Calculated properties

Calculations on the (001) surface of CuAuSn [I4/mmm] (6.4 Å film) with SevenNet-l3i5 (machine-learned potential) yield a specific surface energy of 0.5 J m-2. Calculations on the (100) facet of ordered In0.8Al0.2P0.4As0.6 [I-4m2, no. 119] (6.3 Å thick film) with PET-MAD-S 1.6 (machine-learned potential) yield a specific surface energy of 0.7 J m-2. With PBE, we obtain for the (10-10) facet of ordered PbS0.5Se0.5 [R-3m, no. 166] (6.1 Å thick film) (remark: doubtful: it includes the strain energy of another functional's geometry) a specific surface energy of 0.4 J m-2. Calculations on the (110) surface of NbN [I41md] (4.1 Å film) with PBE (remark: doubtful: it includes the strain energy of another functional's geometry) yield a specific surface energy of 2.6 J m-2. Calculations on the (110) facet of cubic CdSe [F-43m, no. 216] (8.8 Å thick film) with bond-order (force field) yield a specific surface energy of 0.7 J m-2. Calculations on the (100) facet of intermetallic AgCoAl [I4mm, no. 107] (4.3 Å thick film) with PBEsol yield a specific surface energy of 2.0 J m-2. Calculations on the (110) facet of ordered Mg0.5Zn0.5O [P4/mmm, no. 123] (17.0 Å thick film) with r2SCAN+D4 yield a specific surface energy of 1.1 J m-2. Calculations on the (110) facet of fcc Pt (7.0 Å thick film) with PBEsol (remark: doubtful: it includes the strain energy of another functional's geometry) yield a specific surface energy of 2.2 J m-2. Experiment gives Pt (Fm-3m) a mean surface energy of 2.28 J/m² (solid at melting point). With MEAM (force field), we obtain for the (110) facet of intermetallic MnFeNi [I4mm, no. 107] (6.9 Å thick film) a specific surface energy of 1.9 J m-2. Calculations on the (100) surface of Sr2MgWO6 [I4/m] (8.3 Å film) with PET-OMAD-S+D3(BJ) (machine-learned potential) yield a specific surface energy of 1.8 J m-2. With PBE, we obtain for the (11-20) facet of Zn3SSeTe [P3m1, no. 156] (8.2 Å thick film) a specific surface energy of 0.2 J m-2. With PBEsol, we obtain for the (001) surface of tetragonal scheelite BiVO4 [I41/a] (5.8 Å film) a specific surface energy of 0.4 J m-2. With optB88-vdW, we obtain for the (100) facet of ordered Si2.5Ge1.5C [I-4m2, no. 119] (3.6 Å thick film) (remark: doubtful: it includes the strain energy of another functional's geometry) a specific surface energy of 1.0 J m-2. Calculations on the (001) facet of CrB-type YGe (11.9 Å thick film) with PBE yield a specific surface energy of 1.1 J m-2. Calculations on the (110) facet of CuAu-type NiPt (13.3 Å thick film) with vdW-DF-cx yield a specific surface energy of 2.8 J m-2. With PBE, we obtain for the (11-20) facet of Sn2CGe [R3m, no. 160] (7.8 Å thick film) (remark: doubtful: it includes the strain energy of another functional's geometry) a specific surface energy of 0.5 J m-2. Calculations on the (110) surface of SnGeO4 [I41md] (9.4 Å film) with MACE-MPA-0+D3(BJ) (machine-learned potential) yield a specific surface energy of 1.3 J m-2. With r2SCAN, we obtain for the (001) surface of RuAs [Pnma] (9.5 Å film) a specific surface energy of 1.5 J m-2. With PBEsol, we obtain for the (100) facet of beta-AlGaO3 (17.7 Å thick film) a specific surface energy of 0.6 J m-2. With RPBE, we obtain for the (11-20) facet of ordered ZnS0.5Se0.5 [R3m, no. 160] (7.8 Å thick film) (remark: doubtful: it includes the strain energy of another functional's geometry) a specific surface energy of 0.2 J m-2. With PET-OMat-S (machine-learned potential), we obtain for the (010) facet of cobalt nickel boride CoNiB [Ima2, no. 46] (7.5 Å thick film) a specific surface energy of 2.9 J m-2. Calculations on the (10-10) facet of wurtzite CdTe [P63mc, no. 186] (16.2 Å thick film) with PBE yield a specific surface energy of 0.2 J m-2. Calculations on the (010) facet of Ga2AlAsSb2 [Imm2, no. 44] (8.6 Å thick film) with PBE yield a specific surface energy of 0.5 J m-2. Calculations on the (001) facet of pyrite-type RuO2 (9.6 Å thick film) with RPBE (remark: doubtful: it includes the strain energy of another functional's geometry) yield a specific surface energy of 1.3 J m-2.